DFT results

WRe3ON7H4 (space group Pm) | r2SCAN | calculated Eg 0.37 eV
LiAs3O8 (space group No. 14) | HSEsol | calculated Eg 3.26 eV
CrMoAs22Te12Se24 (space group No. 1) | HSE06 | calculated Eg 1.06 eV
CaPd3S4 (space group Pm-3n) | HSE06 | calculated Eg 0.00 eV
BaAg4PbGe2S8 (space group C2) | HSE06 | calculated Eg 1.72 eV
SrTaOF5 (space group No. 59), start: r²SCAN | GW (G0W0@r2SCAN) | calculated Eg 7.45 eV
Ba2Sr2ZrW3O6N6 (space group No. 9) | HSE06 | calculated Eg 1.77 eV
ReOsGaSi2 (space group I4mm) | r2SCAN | calculated Eg 0.00 eV
InGaAs2 (space group No. 216) | HSE06 | calculated Eg 0.50 eV; vs experiment: Ga0.5In0.5As (alloy, F-43m): band gap = 0.81 eV
Ca3SbN (space group No. 194) | HSE06 | calculated Eg 1.67 eV
TlTaNb12O33 (space group No. 47) | HSE06 | calculated Eg 2.40 eV
Sc3Ge2Sb (space group No. 59) | r2SCAN+rVV10 | calculated Eg 0.00 eV
Ta4Pd (space group No. 69) | r2SCAN | calculated Eg 0.00 eV
AgHg11Cd15Te20Se6 (space group No. 160), no spin | r2SCAN+rVV10 | calculated Eg 0.00 eV
CaBe5N4 (space group No. 82) | r2SCAN | calculated Eg 3.16 eV
Hf5N4Te3 (space group No. 187) | r2SCAN | calculated Eg 0.00 eV
Cs2SrI4 (space group No. 55) | HSE06 | calculated Eg 4.69 eV
NaSrPaZrO6 (space group R3) | HSE06 | calculated Eg 5.48 eV
LiAg2SbS4 (space group I-4) | DD-RSH-CAM with spin-orbit coupling | calculated Eg 2.36 eV
NaBaAgSiO4 (space group No. 113) | HSE06 | calculated Eg 3.49 eV
MgCdBe2Te4 (space group Pc) | HSE06 | calculated Eg 2.84 eV
EuB2O4 (space group Pccn) | HSE06 | calculated Eg 3.22 eV
LiGdHg7Zn7Se8S8 (space group No. 8) | HSE06 | calculated Eg 1.48 eV
Sn3SiO5 (space group P21) | G0W0 with spin-orbit coupling | calculated Eg 2.92 eV
Al2Hf2O7 (space group No. 227) | HSE06 | calculated Eg 4.77 eV
KTiO(OH)3 (space group P213) | HSE06 | calculated Eg 6.42 eV
RaBaCuScO3Te (space group No. 129) | HSE06 | calculated Eg 2.14 eV
CuGa5O8 (space group No. 216) | r2SCAN | calculated Eg 0.00 eV
SnSi2O6 (space group No. 15) | HSE06 | calculated Eg 5.30 eV
Zn5Te4Se (space group No. 4) | HSE06 | calculated Eg 2.25 eV
Co3(HPO3)2(OH)2 (space group No. 166) | r2SCAN+U+rVV10 | calculated Eg 3.33 eV
Si39BC39As (space group No. 1) | HSE06 | calculated Eg 2.90 eV